First-principles data

| compound | functional | remark | activation energy from the adsorbed reactant [eV] |
|---|---|---|---|
| dissociation of adsorbed NH2N into adsorbed NHN and H on Ru(10-11) | RPBE//rev-vdW-DF2 | - | 0.89 |
| the reaction HCO* → CO* + H* on Mo(110) | optB88-vdW//rev-vdW-DF2 | the same calculation in rev-vdW-DF2 missed its lab check | 0.70 |